Computed values

- (010) NdO₂ surface (C2/m), 6.0 Å thick film: DFT (PBEsol) average nearest-neighbor distance ⟨dNN⟩ 2.029 Å, film thickness measured between the outermost atomic centers 3.827 Å, shortest interatomic distance d_min 1.454 Å
- PrAgSb2 (P4/nmm), (100) surface, 6.5 Å film: DFT (PBEsol) average nearest-neighbor distance ⟨dNN⟩ 2.937 Å, film thickness measured between the outermost atomic centers 4.733 Å, shortest interatomic distance d_min 2.729 Å
- (110) Hf₂CrIn surface (P4/mmm), 6.9 Å thick film: DFT (PBEsol) average nearest-neighbor distance ⟨dNN⟩ 2.770 Å, film thickness measured between the outermost atomic centers 4.970 Å, shortest interatomic distance d_min 2.615 Å
- (100) InGa₄Sb₅ surface (I4̄), 14.7 Å thick film: hybrid DFT (HSE06) average nearest-neighbor distance ⟨dNN⟩ 2.698 Å, film thickness measured between the outermost atomic centers 13.76 Å, shortest interatomic distance d_min 2.628 Å